Simulation summary

Calculations on InSc2Y2N5 (space group P1, #1) (P1 ordering, 63% unlike pairs) with MS2 (remark: doubtful: it includes the strain energy of another functional's geometry) yield an energy per atom referenced to the C2/m atomic arrangement of 5.618 meV atom⁻¹.

Calculations on AlTaO4 (space group C2/m) (P-1 order with 65% unlike pairs) with GGA-PBE yield an energy per atom referenced to the C2/m atomic arrangement of 72.74 meV atom⁻¹.

With LDA, we obtain for Pb4S3Te (space group Cm, #8) (P1 ordering, 46% unlike pairs) (remark: doubtful: it includes the strain energy of another functional's geometry) an energy per atom referenced to the C2/m atomic arrangement of 20.36 meV atom⁻¹.

Calculations on ZnMgO2 (space group P-1, #2) with LDA yield an energy per atom referenced to the C2/m atomic arrangement of 0.724 meV atom⁻¹.

Calculations on YScN2 (space group P2/m) with GGA-PBEsol yield an energy per atom referenced to the C2/m atomic arrangement of 26.44 meV atom⁻¹.

With PET-MAD-S 1.6 (machine-learned potential), we obtain for ZrHfN2 (space group P-6m2, #187) an energy per atom referenced to the C2/m atomic arrangement of -2.394 meV atom⁻¹.

Calculations on In2ScYN4 (space group P-1, #2) with LDA (remark: doubtful: it includes the strain energy of another functional's geometry) yield an energy per atom referenced to the C2/m atomic arrangement of 11.41 meV atom⁻¹.

With LDA, we obtain for ZrHf3Se8 (space group P2/m, #10) (remark: doubtful: it includes the strain energy of another functional's geometry) an energy per atom referenced to the C2/m atomic arrangement of 0.108 meV atom⁻¹.

Calculations on Na2CaZrO4 (space group P-1) with GGA-PBEsol yield an energy per atom referenced to the C2/m atomic arrangement of -11.44 meV atom⁻¹.

With PET-MAD-S 1.6 (machine-learned potential), we obtain for SnGeTe2 (space group Cm, #8) an energy per atom referenced to the C2/m atomic arrangement of -13.41 meV atom⁻¹.

Calculations on SnZnNa2O4 (space group P1, #1) with WC (remark: doubtful: it includes the strain energy of another functional's geometry) yield an energy per atom referenced to the C2/m atomic arrangement of 14.01 meV atom⁻¹.

Calculations on SnGeSe4 (space group P-1, #2) with PBE+D3(BJ) yield an energy per atom referenced to the C2/m atomic arrangement of 0.213 meV atom⁻¹.

Calculations on NbHfN2 (space group P2/m, #10) with PET-MAD-S 1.6 (machine-learned potential) yield an energy per atom referenced to the C2/m atomic arrangement of 65.79 meV atom⁻¹.